First-principles data

When the reaction C4H7O2* + H2O → nPrCOOH + OH* at a full inhibitor layer of butanoic acid (bound by nPrCOOH → C4H7O2* + ½ H2; 6.1 per nm²) on Cu (111), bare (at a gas pressure of 10 Pa, in a 1.48 nm² simulation cell) is calculated with transition-state theory on rev-vdW-DF2//r2SCAN+rVV10 (remark: r2SCAN+rVV10 missed its lab check on layers' densities and losses; may be too slow, as its settled product isn't used), the k_B T² d ln k_des/dT for the gaseous product at 250 °C is 0.67 eV and the log10 of the first-order rate constant for desorption of the gaseous product in s⁻¹ at 250 °C is 11.1. We ran transition-state theory on rev-vdW-DF2//r2SCAN+rVV10 on the reaction MoO2(acac)2 → C10H13MoO6* + H* (by C-H scission; MoO2(acac)2 = bis(acetylacetonato)dioxomolybdenum) at a full inhibitor layer of acetylacetone (enol) (bound by Hacac → C5H7O2* + ½ H2; 2.7 per nm²) on W (110), bare (at a gas pressure of 10 Pa, in a 1.48 nm² simulation cell) (remark: not checked against measurements; with estimated vibrations) and found that its log10[k(250 °C)/s⁻¹] for the adsorbed precursor state reacting is -3.1. When the reaction [C4H9S]* + AlCl3 → Cl* + [C4H9S]AlCl2 at a full inhibitor layer of butanethiol (bound by BuSH → C4H9S* + ½ H2; 5.9 per nm²) on Mo (110), bare (at a gas pressure of 10 Pa, in a 1.54 nm² simulation cell) is calculated with transition-state theory on r2SCAN+rVV10 (remark: not checked against measurements; from a constrained structure, not a true saddle; the products lie above the transition state; the top may be a constrained point on the way into the layer; with estimated vibrations), the log10(net TOF / s⁻¹) at 150 °C, without competing reactions is -21.5, the log10(net TOF / s⁻¹) at 250 °C, without competing reactions is -17.3 and the log10(net TOF / s⁻¹) at 350 °C, without competing reactions is -14.4. When the reaction [C2H4S2]H* + Ru(EtCp)2 → [C2H4S2]Ru(EtCp)* + EtCpH (Ru(EtCp)2 = bis(ethylcyclopentadienyl)ruthenium) at a full inhibitor layer of 1,2-ethanedithiol (bound by ethanedithiol + NH2* → C2H5S2* + NH3; 3.4 per nm²), less one molecule per cell, on NH2/NH-terminated amorphous Si3N4 (4.3 NH2/nm², 4.3 NH/nm²) (at a gas pressure of 10 Pa, in a 1.16 nm² simulation cell) is calculated with transition-state theory on r2SCAN+rVV10 (remark: not checked against measurements; its edge-sharing tetrahedra may be unusually reactive; one patch of a glass that a learned potential made; the reference layer relaxed to a lower form; the slab has a lower form; with estimated vibrations), the k_B T² d ln k_des/dT for the gaseous product at 250 °C is 1.98 eV, the log₁₀ of the Arrhenius prefactor for desorption of the gaseous reaction product, in s⁻¹, at 250 °C is 18.4 and the log10 of the first-order rate constant for desorption of the gaseous product in s⁻¹ at 250 °C is -0.6. When the reaction Mo(CO)2(NO)* + H2 → MoH(CO)2(NO)* + H* (with that H on an atom that held the fragment) on hydroxylated monoclinic ZrO2(-111), with 4.5 bridging OH per nm², carrying the product of O-H* + Mo(MeCp)(CO)2(NO) → O-Mo(CO)2(NO)* + MeCpH (at a gas pressure of 10 Pa, in a 1.33 nm² simulation cell) is calculated with transition-state theory on optB88-vdW//r2SCAN+rVV10 (remark: not checked against measurements; the product can fall back, so it assumes a further step that takes 1 s; the reference surface relaxed to a lower form), the log10(net TOF / s⁻¹) at 150 °C, without competing reactions is -4.5, the log10(net TOF / s⁻¹) at 250 °C, without competing reactions is -5.0, the log10(net TOF / s⁻¹) at 350 °C, without competing reactions is -5.8 and the log10(net TOF / s⁻¹) at 450 °C, without competing reactions is -6.5. When the reaction O-H* + HfCl4 → O-HfCl3* + HCl at a full inhibitor layer of (dimethylamino)trimethylsilane (bound by SiMe3(NMe2) + H* → SiC3H9* + C2H7N; 2.3 per nm²), less one molecule per cell, on hydroxylated rutile SnO2(110), with 4.7 terminal OH and 4.7 bridging OH per nm² (1.29 nm² cell, gas at 10 Pa) is calculated with transition-state theory on optB88-vdW//r2SCAN+rVV10 (remark: not checked against measurements; an unconfirmed saddle; sensitive to the slab's thickness; with estimated vibrations), the log10(net TOF / s⁻¹) at 150 °C, without competing reactions is 3.6, the log10(net TOF / s⁻¹) at 250 °C, without competing reactions is 4.1 and the log10(net TOF / s⁻¹) at 350 °C, without competing reactions is 4.1. When the reaction [C2H5O]* + Mo(CO)6 → [C2H5O]Mo(CO)5* + CO at a full inhibitor layer of ethanol (bound by EtOH → C2H5O* + ½ H2; 6.7 per nm²) on clean TiN(100) surface (at a gas pressure of 10 Pa, in a 1.78 nm² simulation cell) is calculated with transition-state theory on optB88-vdW//r2SCAN+rVV10 (remark: not checked against measurements; from a constrained structure, not a true saddle; its electronic state is in doubt; the final products' energy is unknown; with estimated vibrations), the log10(net TOF / s⁻¹) at 150 °C, without competing reactions is -49.4, the log10(net TOF / s⁻¹) at 250 °C, without competing reactions is -40.3 and the log10(net TOF / s⁻¹) at 350 °C, without competing reactions is -34.1. We ran r2SCAN+rVV10 on the reaction O-H* + CoCp2 → O-Co(C5H5)* + CpH (CoCp2 = bis(cyclopentadienyl)cobalt) on amorphous HfO2 film surface with an areal OH density of 6.7/nm² (1.19 nm² of surface per supercell) (remark: its electronic state is in doubt; one patch of a glass that a learned potential made) and found that its Co-O distance of the bond formed in the reaction, in the product geometry is 1.93 angstrom. We ran HSE06-D3(BJ)//r2SCAN+rVV10 on the reaction [C4H12NSi]* + Ru(tmm)(CO)3 → [C4H12NSi]Ru(tmm)(CO)2* + CO (Ru(tmm)(CO)3 = tricarbonyl(trimethylenemethane)ruthenium) at a full inhibitor layer of bis(dimethylamino)dimethylsilane (bound by SiMe2(NMe2)2 + H* → SiC4H12N* + C2H7N; 2.0 per nm²) on amorphous MoO3 with 4.1 OH per nm² (a model of molybdenum's native oxide) (1.46 nm² cell) (remark: not checked against measurements; an unconfirmed saddle; one patch of a glass that a learned potential made) and found that its E_TS − E(separated reactants) is 1.28 eV and its activation energy from the adsorbed state is 1.82 eV. We ran r2SCAN+rVV10 on H2 adsorbed on amorphous TiO2 with 4.1 OH/nm² after ruthenocene reacts as O-H* + RuCp2 → O-Ru(C5H5)* + CpH (1.46 nm² of surface per supercell) (remark: includes a rearrangement of the surface; one patch of a glass that a learned potential made) and found that its change in the surface-normal dipole moment per cell on adsorption, positive if its positive end is on the vacuum side is 0.29 e Å, its ΔZPE for adsorption is 0.15 eV and its harmonic entropy change of adsorption, ΔS_ads(250 °C, 1 bar) is -123 J/(mol K). We ran HSE06-D3(BJ)//r2SCAN+rVV10 on the reaction F* + MoCl5 → Cl* + MoFCl4 at a full inhibitor layer of aniline (bound by aniline → aniline*; 0.9 per nm²) on amorphous Al2O3 with 7.2 F per nm² (1.11 nm² cell) (remark: not checked against measurements; one patch of a glass that a learned potential made; the slab has a lower form) and found that its E(separated products) − E(separated reactants) is 0.09 eV. We ran transition-state theory on HSE06-D3(BJ)//r2SCAN+rVV10 on the reaction Ge-H* + Ru(tmm)(CO)3 → Ge-Ru(CO)3(tmm·H)* (Ru(tmm)(CO)3 = tricarbonyl(trimethylenemethane)ruthenium) on Ge(100)-(2×1), with one H on each dimer atom (1.28 nm² cell, gas at 10 Pa) (remark: r2SCAN+rVV10 missed its lab check on sticking probabilities) and found that its log10(net TOF / s⁻¹) at 150 °C, without competing reactions is -12.2, its log10(net TOF / s⁻¹) at 250 °C, without competing reactions is -9.7, its log10(net TOF / s⁻¹) at 350 °C, without competing reactions is -8.0 and its log10(net TOF / s⁻¹) at 450 °C, without competing reactions is -6.8. We ran transition-state theory on optB88-vdW//r2SCAN+rVV10 on the reaction [C6H6N]* + HfCl4 → Cl* + [C6H6N]HfCl3 at a full inhibitor layer of aniline (bound by aniline + OH* → C6H6N* + H2O; 4.9 per nm²), less one molecule per cell, on hydroxylated wurtzite ZnO(0001) (5.6 bridging OH/nm²) (at a gas pressure of 10 Pa, in a 1.44 nm² simulation cell) (remark: not checked against measurements; from a constrained structure, not a true saddle; the constraint may raise the top; the polar slab has an unscreened field; with estimated vibrations) and found that its log10[k(250 °C)/s⁻¹] for the adsorbed precursor state reacting is -0.9. When the reaction Si-H* + SnCl4 → Si-SnCl3* + HCl on Si(100)-(2×1) with H-Si-Si-H surface dimers (one H per dimer atom) (1.18 nm² of surface per supercell) is calculated with r2SCAN+rVV10 (remark: this method missed its lab check on barriers; an approximate top, which may be no true saddle), the activation energy from the adsorbed state is 1.16 eV and the E_TS − E(separated reactants) is 0.78 eV. We ran transition-state theory on r2SCAN+rVV10 on the reaction C8H17S* + H2 → OctSH + H* at a full inhibitor layer of 1-octanethiol (bound by OctSH → C8H17S* + ½ H2; 5.7 per nm²) on Ru (0001), bare (at a gas pressure of 10 Pa, in a 1.57 nm² simulation cell) (remark: this method missed its lab check on layers' densities and losses; a lower path may exist) and found that its lg(k_rev/s⁻¹), T = 250 °C is 11.4 and its base-10 logarithm of the reactive sticking coefficient, 250 °C is -22.3. We ran transition-state theory on r2SCAN+rVV10 on the reaction RuEt(CO)2* + H2 → RuH(CO)2* + C2H6 on wurtzite CoO(0001) with 5.7 bridging OH per nm² (a model of cobalt's native oxide), carrying the product of O-H* + RuCpEt(CO)2 → O-RuEt(CO)2* + CpH (at a gas pressure of 10 Pa, in a 1.40 nm² simulation cell) (remark: not checked against measurements; a higher saddle may lie on the way) and found that its log10(net TOF / s⁻¹) at 150 °C, without competing reactions is -6.3, its log10(net TOF / s⁻¹) at 250 °C, without competing reactions is -4.6, its log10(net TOF / s⁻¹) at 350 °C, without competing reactions is -3.5 and its log10(net TOF / s⁻¹) at 450 °C, without competing reactions is -2.7. We ran HSE06-D3(BJ)//r2SCAN+rVV10 on the reaction N-H* + Ru(tmm)(CO)3 → N-Ru(CO)3(tmm·H)* (Ru(tmm)(CO)3 = tricarbonyl(trimethylenemethane)ruthenium) on α-cristobalite SiO2(101) slab terminated with NH2 at 4.9 groups/nm² (1.63 nm² of surface per supercell) (remark: r2SCAN+rVV10 missed its lab check on barriers; a lower path may exist; the slab has a lower form; the surface is metastable, as it has a lower form) and found that its activation energy from the adsorbed state is 1.21 eV and its E_TS − E(separated reactants) is 0.60 eV. When the reaction EtOH → OEt* + H* (by O-H scission, on the surface's metal atoms; EtOH = ethanol) on pristine cubic TaN(100), distorted (1.54 nm² of surface per supercell) is calculated with RPBE//r2SCAN+rVV10 (remark: r2SCAN+rVV10 missed its lab check on barriers; a structure isn't fully relaxed; its electronic state is in doubt; the ideal slab's distortion is peculiar to this cell), the activation energy from the adsorbed state is 0.83 eV and the E_TS − E(separated reactants) is 0.53 eV. When the reaction Hf(NMe2)4 → C8H23HfN4* + H* (by C-H scission; Hf(NMe2)4 = tetrakis(dimethylamido)hafnium) at a full inhibitor layer of (dimethylamino)trimethylsilane (bound by SiMe3(NMe2) → SiC5H14N* + ½ H2; 2.0 per nm²), less one molecule per cell, on Rh (111), bare (0.99 nm² of surface per supercell) is calculated with r2SCAN+rVV10 (remark: r2SCAN+rVV10's magnetism here may be an artefact), the Bader charge on the reacting Rh atom in the transition state is 0.01 e, the Bader charge on the reacting C atom in the transition state is 0.29 e and the Bader charge on the reacting H atom in the transition state is 0.00 e. When the reaction O-H* + MoCl5 → O-MoCl4* + HCl at a full inhibitor layer of aniline (bound by aniline + OH* → C6H6N* + H2O; 3.3 per nm²), less one molecule per cell, on hydroxylated h-La2O3(0001) with 10.0 OH nm⁻² (at a gas pressure of 10 Pa, in a 1.20 nm² simulation cell) is calculated with transition-state theory on HSE06-D3(BJ)//r2SCAN+rVV10 (remark: not checked against measurements; from a constrained structure, not a true saddle; other bonds change too; the adsorbed precursor is ionized, so this holds only at about one per cell; the slab has a lower form; the surface has many forms, and lower ones may exist; the true top may be higher; with estimated vibrations), the log10(net TOF / s⁻¹) at 250 °C, without competing reactions is 4.1, the log10(net TOF / s⁻¹) at 400 °C, without competing reactions is 4.1 and the log10(net TOF / s⁻¹) at 550 °C, without competing reactions is 4.0. When HfCl4 adsorbed on a full inhibitor layer of butylphosphonic acid (bound by BuPO3H2 → PC4H10O3* + ½ H2; 4.8 per nm²), less one molecule per cell, on Pt (111), bare (1.67 nm² of surface per supercell) is calculated with rev-vdW-DF2//r2SCAN+rVV10 (remark: not checked against measurements; includes a rearrangement of the surface; the reference layer relaxed to a lower form), the molecular ΔE_ads (negative for binding) is -2.00 eV. When the reaction O-H* + Ru(EtCp)2 → O-Ru(EtCp)* + EtCpH (Ru(EtCp)2 = bis(ethylcyclopentadienyl)ruthenium) on GaN(0001) surface terminated by OH on three quarters of the top Ga and by H2O on the remaining quarter (at a gas pressure of 10 Pa, in a 1.05 nm² simulation cell) is calculated with transition-state theory on HSE06-D3(BJ)//r2SCAN+rVV10 (remark: r2SCAN+rVV10 missed its lab check on sticking probabilities; a lower path may exist; the polar slab has an unscreened field; the slab has a lower form), the activation energy for reaction out of the adsorbed state from the Arrhenius equation at 250 °C is 2.65 eV, the log10[k(250 °C)/s⁻¹] for the adsorbed precursor state reacting is -13.3, the lg(k_rev/s⁻¹), T = 250 °C is 4.4 and the base-10 logarithm of the reactive sticking coefficient, 250 °C is -23.8. When the reaction Ru(cymene)(chd·H)* + H2 → RuH(cymene)(chd·H)* + H* (with that H on an atom that held the fragment) on amorphous Ta2O5 at an OH density of 4.7 per nm² on which Ru(cymene)(chd) has bound as O-Ru(cymene)(chd·H)* by taking H from a surface O-H* (1.27 nm² of surface per supercell) is calculated with r2SCAN+rVV10 (remark: not checked against measurements; a lower path may exist; one patch of a glass that a learned potential made; the slab has a lower form), the activation energy from the adsorbed state is 1.07 eV and the E_TS − E(separated reactants) is 0.93 eV. When the initial uptake of (cyclopentadienyl)trimethoxohafnium with no inhibitor on clean Cu(111) vs. amorphous HfO2 with 6.7 OH/nm² (P_prec = 10 Pa) is calculated with transition-state theory on rev-vdW-DF2//r2SCAN+rVV10 (no better than guessing on published processes) (remark: this method missed its lab check on sticking probabilities; first steps on ideal surfaces, not a film's selectivity; one patch of a glass that a learned potential made; this approach missed its lab check on selectivity; uptake on HfO2 may be too high), the lg of the substrate-to-substrate uptake rate ratio, Cu(111) divided by HfO2, T = 150 °C is -7.6 and the lg of the substrate-to-substrate uptake rate ratio, Cu(111) divided by HfO2, T = 250 °C is -7.7.